{"compound": "Ge2Se3S", "space_group": "Cm", "method": "r2SCAN+rVV10", "average self-force constant of Ge [N/m]": 236, "average self-force constant of Se [N/m]": 128, "average self-force constant of S [N/m]": 143}
{"compound": "tetragonal CaAg2F8", "space_group": "P4/mcc, No. 124", "method": "DFT-r2SCAN", "average self-force constant of Ag [N/m]": 492, "average self-force constant of Ca [N/m]": 126, "average self-force constant of F [N/m]": 130}
{"compound": "tetragonal Na6CdO4", "space_group": "P4_2/nmc, No. 137", "method": "DFT-r2SCAN", "average self-force constant of Na [N/m]": 70, "average self-force constant of Cd [N/m]": 133, "average self-force constant of O [N/m]": 110}
{"compound": "Cs4HF3", "space_group": "Pm-3m", "method": "r2SCAN+rVV10", "average self-force constant of Cs [N/m]": 33, "average self-force constant of H [N/m]": 26, "average self-force constant of F [N/m]": 27}
{"compound": "trigonal BaMnPtO6", "space_group": "P312, No. 149", "method": "DFT-r2SCAN", "average self-force constant of Ba [N/m]": 74, "average self-force constant of Mn [N/m]": 399, "average self-force constant of Pt [N/m]": 738, "average self-force constant of O [N/m]": 209}
{"compound": "Ba3SbBO3", "space_group": "P63/mmc", "method": "r2SCAN+rVV10", "average self-force constant of Ba [N/m]": 80, "average self-force constant of Sb [N/m]": 62, "average self-force constant of B [N/m]": 568, "average self-force constant of O [N/m]": 259}
{"compound": "monoclinic Li4Ca2MgSi2N6", "space_group": "C2/m, No. 12", "method": "DFT-r2SCAN", "average self-force constant of Li [N/m]": 83, "average self-force constant of Ca [N/m]": 161, "average self-force constant of Mg [N/m]": 140, "average self-force constant of Si [N/m]": 528, "average self-force constant of N [N/m]": 257}
{"compound": "monoclinic Cu(HSeO3)2·2H2O", "space_group": "P2_1/c, No. 14", "method": "r2SCAN+rVV10", "average self-force constant of Cu [N/m]": 217, "average self-force constant of H [N/m]": 247, "average self-force constant of Se [N/m]": 538, "average self-force constant of O [N/m]": 353}
{"compound": "tetragonal GdOBr", "space_group": "P4/nmm, No. 129", "method": "r2SCAN+rVV10", "average self-force constant of Gd [N/m]": 212, "average self-force constant of O [N/m]": 190, "average self-force constant of Br [N/m]": 53}
{"compound": "tetragonal BaCa4Co2N4", "space_group": "P4/ncc, No. 130", "method": "DFT-r2SCAN", "average self-force constant of Ba [N/m]": 67, "average self-force constant of Ca [N/m]": 113, "average self-force constant of Co [N/m]": 234, "average self-force constant of N [N/m]": 166}
{"compound": "trigonal Ca2SF2", "space_group": "P-3m1, No. 164", "method": "DFT-r2SCAN", "average self-force constant of Ca [N/m]": 113, "average self-force constant of S [N/m]": 111, "average self-force constant of F [N/m]": 75}
{"compound": "rhombohedral BiInSe3", "space_group": "R3m, No. 160", "method": "r2SCAN+rVV10", "average self-force constant of Bi [N/m]": 97, "average self-force constant of In [N/m]": 93, "average self-force constant of Se [N/m]": 85}
{"compound": "hexagonal MoTe2", "space_group": "P-6m2, No. 187", "method": "r2SCAN+rVV10", "average self-force constant of Mo [N/m]": 269, "average self-force constant of Te [N/m]": 160}
{"compound": "CoFeAlO4", "space_group": "P4122", "method": "r2SCAN+U", "average self-force constant of Co [N/m]": 199, "average self-force constant of Fe [N/m]": 265, "average self-force constant of Al [N/m]": 302, "average self-force constant of O [N/m]": 235}
{"compound": "tetragonal Zn2GeSiAs4", "space_group": "I-42m, No. 121", "method": "DFT-r2SCAN", "average self-force constant of Zn [N/m]": 120, "average self-force constant of Ge [N/m]": 169, "average self-force constant of Si [N/m]": 190, "average self-force constant of As [N/m]": 174}
{"compound": "NaCl-type BaSe", "method": "r2SCAN+rVV10", "average self-force constant of Ba [N/m]": 68, "average self-force constant of Se [N/m]": 59}